Simulation summary

Q: What does PBE give for Cu3Au-type PdAu₃?
A: The DOS near EF (about ±0.4 eV) is 0.384 states/eV per atom, the modulus of rigidity (Hill average) is 23.12 GPa, the Young's modulus (Voigt–Reuss–Hill average) is 65.90 GPa, the mixing energy relative to Pd and Au in the Fm3̄m structure is -74.39 meV/atom, the ν (Hill average) is 0.425 and the polycrystalline longitudinal elastic wave velocity vl is 3.256 km/s.

Q: What does HSE06@PBE give for SnHfN2 (Ima2)?
A: The theoretical bandgap energy is 2.07 eV.

Q: What does HSE03 give for Cd at the Al position in LaYAl₂O₆ (Imm2) (1 of 8 replaced)?
A: The theoretical maximum gap around the Fermi energy is 4.816 eV, the theoretical ε(lowest unoccupied) − ε(highest occupied) is 0.200 eV, the M_tot per cell is 1 μ_B and the maximum spin magnetic moment on a single atom is 0.178 μ_B.

Q: What does PBE give for an ordered Hf₀.₅Ti₀.₅N(001) slab (Pmmn) (5.3-Å-thick slab)?
A: The surface formation energy is 2.21 J/m^2.

Q: What does PBEsol give for a 3C-silicon carbide(110) slab (F4̄3m) (slab thickness 6.2 Å, H-passivated)?
A: The valence band maximum below the vacuum level is 5.16 eV.

Q: What does r2SCAN give for La₃Te₂S (I4/mmm)?
A: The compression modulus is 61 GPa.

Task: estimate the PET-OMat-S (machine-learned potential) result for the (11-20) surface of Ca2SbBr (P-6m2) (10.6 Å film).
Answer: surface formation energy 0.12 J/m^2

Q: What does LDA give for a B27 titanium monosilicide(001) slab (5.0-Å-thick slab) (remark: doubtful: it includes the strain energy of another functional's geometry)?
A: The surface formation energy is 2.77 J/m^2.